According to PBE, the (100) surface of Ga2Al3P3As2 (Imm2) (5.9 Å film) has an ionization energy of 5.45 eV.
At the PBEsol level, Al2GeSiO7(010) (No. 8) (thickness t = 7.8 Å) shows an ionization energy of 7.41 eV.
At the HSE06 level, a sheet of ε-InSe (P-6m2) (1 layer) shows an ionization energy of 6.51 eV.
At the LAK level, BaCd2P2(10-11) (No. 164) (thickness t = 10.3 Å) shows an ionization energy of 3.86 eV.
At the HSEsol level, the (001) surface of ZrTiO4 (P2/c) (7.7 Å film) shows an ionization energy of 7.30 eV.
At the PBE+D3(BJ) level, a freestanding sheet of Sb2SeTe2 (No. 160) (2-layer slab) (remark: doubtful) shows an ionization energy of 5.27 eV.
According to r2SCAN, t-hafnium dioxide(100) (thickness t = 3.6 Å) has an ionization energy of 6.45 eV.
At the HSE06@PBE level, V_Te⁰ (next to 2 Bi and 1 Sb) in a sheet of BiSbSeTe2 (20-atom supercell) (remark: doubtful) shows an ionization energy of 4.84 eV.